Computed values

When interstitial H near the interface of SiO2 on Si0.75Ge0.25(110) strained to Si (host a-SiO2, depth from interface 2: 5.2 Å, bonded neighbors: 1 O at q = +1, 1 Si at q = -1) is calculated with HSE (remark: one site in one model; one charge is only metastable; its depth differs with its charge; this method missed its lab check), the transition level above valence band of Si0.75Ge0.25 (+1/0) is 1.69 eV, the transition level below conduction band of Si0.75Ge0.25 (+1/0) is -0.80 eV, the transition level above valence band of amorphous SiO2 (+1/0) is 5.55 eV, the transition level below conduction band of amorphous SiO2 (+1/0) is 1.92 eV, the transition level above valence band of Si0.75Ge0.25 (+1/-1) is 1.02 eV and the transition level below conduction band of Si0.75Ge0.25 (+1/-1) is -0.13 eV.
We ran HISS on a Ge vacancy near the heterointerface of Si0.75Ge0.25 coherently grown on Si(001) (depth in Si0.75Ge0.25 = 4.9 Å relative to interface 1, first-shell neighbours 1×Ge, 3×Si) (remark: one site in one model; one charge is only metastable; the same calculation in HSE06 missed its lab check) and found that its transition level above valence band of Si0.75Ge0.25 (+2/+1) is -0.14 eV.